Simulation summary

With SOGGA, we obtain for CaMg<sub>3</sub>H<sub>4</sub>N<sub>4</sub> (space group #3) a Debye temperature from elastic constants of 526.7 K.